SnGe [P63mc] / GFN1-xTB (tight binding) / second-order elastic constant C44: 19.31 GPa / Hill-averaged Poisson ratio: 0.336 / empirically estimated Vickers hardness: 3.617 GPa / longitudinal wave velocity of the polycrystalline aggregate: 4.155 km s⁻¹ / vt (polycrystal): 2.065 km s⁻¹ / θD from elastic constants: 226.4 K
Ga3AlAs2P2 [Cm] / PBEsol (remark: without LO-TO splitting) / highest-frequency Γ mode without LO–TO splitting: 427 cm-1
MoPtS4, sheet / PBEsol / vacuum work function: 5.21 eV
Gd2CdO4 [I4/mmm], at 4 GPa / PBEsol / lattice constant a: 4.100 Å / unit cell dimension c: 11.29 Å / density: 8.594 g/cc / average nearest-neighbor distance: 2.207 Å / average distance from the Gd site to its 4 nearest neighbors: 2.324 Å